Simulation summary

Within RPBE, Cd substituting for Ti at the (11-21)[1-100] symmetric tilt grain boundary in hcp Ti (GB coverage: 1 Cd/(0.25 nm²), loading: tension along the GB normal, T: 0 K, lateral lattice: fixed, bicrystal: 36 sites, min. width: 5.1 Å, GB spacing: 13 Å) (remark: not checked against measurements; a lower structure of the boundary may exist; the cell's two boundaries interact; the boundary hardly binds this guest, so it's unlikely to reach this coverage) is found to have an ideal tensile strength change vs. pristine GB of -30.4 %.